rock-salt TaC in Fm-3m, r2SCAN structure | r²SCAN with spin–orbit coupling + Boltzmann transport with a constant mean free path (remark: not checked against measurements) | orbital contribution to the transverse MR ratio (3-axis avg., B·λ = 100 T·nm): 0.23 % | orbital contribution to the transverse MR ratio (3-axis avg., B·λ = 1000 T·nm): 10 % | longitudinal orbital MR (three-axis average, field × mean free path = 100 T nm): 0.089 % | longitudinal orbital MR (three-axis average, field × mean free path = 1000 T nm): 2.9 %
gas-phase reaction Mo(PhEt)2 → Mo(cyclo[C(CH2)CHCHCHCHCH])(PhEt) + CH3, PhEt: ethylbenzene | a collision-limit estimate on ωB97M(2)//PBE0-D3(BJ) with Lindemann falloff (remark: not checked against measurements) | log10 of an upper bound on the rate constant in s⁻¹ at 300 °C, in 100 Pa of N2: -11.0
gaseous InCl3, name: indium trichloride | ωB97X-D3(BJ) | center–ligand internuclear distance R(In–Cl): 2.283 Å | angle Cl-In-Cl: 120 deg
hydrogenated amorphous silicon nitride (a-SiN:H, 20 at.% H, Si44N62H26 supercell), one H2O molecule, closest guest–host pair H···N at 1.49 Å, in one cell's bottleneck, bounded by a ring of 9 Si plus 9 N and centred 1.4 Å from the nearest atom of the glass without the guest | PBE0-D3(BJ) on r²SCAN+rVV10 geometries (remark: not checked against measurements; the glass is a bond-switching model; for the intact gas, which may also react with the glass) | bottleneck energy of the easiest permeation path through the glass, relative to the permeant in vacuum: 0.89 eV | overall diffusion barrier along the optimal minimum-energy path (MEP) through the glass, referenced to the lowest-energy site: 1.66 eV